harmonic transition-state theory on r²SCAN+rVV10//rev-vdW-DF2 run on reaction C2H2* → 2 CH* on Al/Cu-terminated θ-CuAl2(101) (remark: the same calculation in rev-vdW-DF2 missed its lab check on barriers; the saddle has no imaginary mode on a rigid slab) finished: log₁₀ of the forward rate constant kf (s⁻¹) at 200 °C = -4.5, log₁₀ of the forward rate constant kf (s⁻¹) at 300 °C = -1.5, log₁₀ of the forward rate constant kf (s⁻¹) at 400 °C = 0.7, log10 of the backward rate constant in site⁻¹ s⁻¹ at 300 °C and unit coverages = 4.9, log10 of the fraction of gas-phase collisions with the surface that lead to reaction at 300 °C = -0.1
r²SCAN+rVV10 run on one O atom on free-standing monolayer h-BN with a Stone–Wales defect, the relaxed defect's two sides differ, and one is called the upper, at its deepest site (remark: bonds of the sheet break open; new bonds form within the sheet; the atom heals the defect) finished: signed height above the sheet's mid-plane = 1.43 Å, QTAIM charge of O = -0.84 e, magnetic moment on O within the projector augmented-wave sphere = 0.00 Bohr magnetons, shortest guest–sheet O–B distance = 1.47 Å, shortest guest–sheet O–N distance = 1.51 Å, maximum atomic displacement in the sheet = 1.25 Å